crystal	space group	case	theory	remark	result
amorphous In-Ga-Zn oxide (In:Ga:Zn = 2:1:3)	-	Zn atom (bonded to 4 O; 3.81 Å from the defect) at an O vacancy holding two H (charge 0; as two H on metals; the missing O was bonded to 4 In; nearest metals In at 2.2 Å, In at 2.3 Å, In at 2.4 Å, In at 2.8 Å and Zn at 3.0 Å)	DFT-r2SCAN	not checked against measurements; a learned potential made the glass; with the core hole its sign may differ	initial-state Zn 1s core-level shift (CLS) from the mean Zn binding energy in the defect-free film 0.16 eV; Zn 1s binding energy shift in the initial-state approximation, relative to the same atom without the defect 0.20 eV
fluorinated monoclinic HfO2(-111), with 18.3 F per nm², after adding 6.1 HF per nm²	-	one impact of a neutral 50 eV Ar atom, incident along the normal, on a line that passes 1.12 Å from H 2.2 Å below the top and 0.58 Å from O 2.9 Å below the top, slab at 0 K, depths below the host's highest atom, negative above it	r2SCAN molecular dynamics	one trajectory, not a mean	nearest-neighbor distance d<sub>NN</sub> of the projectile at 269.9 fs 2.32 angstrom
reaction Pt(MeCp)(CH3)3(g) + 18 N2O(g) → Pt(s) + 9 CO2(g) + 8 H2(g) + 18 N2(g)	-	-	RPBE//rev-vdW-DF2	this method missed its lab check, putting depositions too far uphill	reaction energy (electronic) -42.17 eV; Gibbs reaction energy at 200 °C, all gases at 1 bar each -54.54 eV; Gibbs reaction energy at 300 °C, all gases at 1 bar each -56.67 eV; Gibbs reaction energy at 400 °C, all gases at 1 bar each -58.84 eV
non-crystalline InGaZnO<sub>4</sub>	-	reaction Ga-O + H2O → Ga-OH + H-O of one molecule with one Ga-O bond, at one 1.91 Å bond picked for a low transition state, with the attacked Ga bonded to 5 O, and the leaving O to 2 Ga and 1 In at angles of 104° and 105° to the bond, with the molecule beside it, before it reacts	r2SCAN+rVV10	a learned potential made the glass; other bonds change too	internuclear distance r between the attacked gallium and the leaving oxygen 1.95 angstrom; distance between the attacked Ga and the O of the molecule 2.96 angstrom; d(O_molecule–H_transferred) 1.00 angstrom; distance d(O–H) between the leaving and transferred atoms 1.59 angstrom
rutile tin(IV) oxide	-	Re incorporated on the Sn sublattice, net spin 1 μB at charge +2 and 2 μB at charge +1	DFT-HSE06	such energies were too low in their lab check	vertical emission energy for radiative electron capture at charge state +2 0.25 eV; vertical absorption energy for exciting an electron from the defect at charge +1 to the conduction band 1.93 eV; vertical optical emission energy, defect to valence band, charge +1 before capture 0.93 eV; vertical absorption energy for exciting a valence band electron to the defect at charge +2 2.61 eV
amorphous In-Ga-Zn-O (In:Ga:Zn = 1:3:2)	-	O atom (bonded to 2 Ga and 1 Zn; 2.85 Å from the defect) at interstitial H (charge -1; as H on metal; nearest metals Ga at 1.6 Å, Zn at 2.3 Å, Zn at 2.4 Å, Ga at 2.7 Å and Zn at 3.1 Å)	LAK on r2SCAN geometries	such values missed their lab check; a learned potential made the glass; usually not the lowest form at this charge; the sign means little, as η is near 1	¹⁷O quadrupolar coupling constant C_Q -3.92 MHz
vanadium aluminium carbide	P6<sub>3</sub>/mmc	vacancy-mediated migration of Ga, on Al's site, paired with a vacancy of Al	optB86b-vdW on r2SCAN geometries	the same calculation in r2SCAN missed its lab check	extrinsic diffusion activation energy (fixed vacancy concentration) 0.68 eV
bare (-111) surface of monoclinic ZrO<sub>2</sub>	-	surface O atom (bonded to 2 Zr, and to Al of the adsorbate; level with the adsorbate-free surface's top heavy atom) beside intact adsorbed AlCl3, coverage 0.75 per nm²	r2SCAN+rVV10	at best metastable, as a reacted form is lower	min. O-Zr bond distance 2.09 angstrom; maximum O–Zr bond length 2.18 angstrom; substrate–adsorbate bond distance d(O–Al) 1.74 angstrom